Calculations on In3Al2GaN5P in Cm with r2SCAN yield an average of the 4 shortest interatomic distances from the P site of 2.337 Å. With r2SCAN, we obtain for Al3In3As4P2 in Cm an average of the 4 shortest interatomic distances from the P site of 2.472 Å. Calculations on AlIn6As2P5 in Cm with r2SCAN yield an average of the 4 shortest interatomic distances from the P site of 2.544 Å. With r2SCAN, we obtain for In3AlN2P2 in Cm an average of the 4 shortest interatomic distances from the P site of 2.443 Å. Calculations on In6GaAlN6P2 in Cm with r2SCAN yield an average of the 4 shortest interatomic distances from the P site of 2.425 Å. Calculations on Hg3PI3 in Pm with r2SCAN yield an average of the 4 shortest interatomic distances from the P site of 2.458 Å. With r2SCAN, we obtain for In8Al2P8BiSb in Pm an average of the 4 shortest interatomic distances from the P site of 2.559 Å.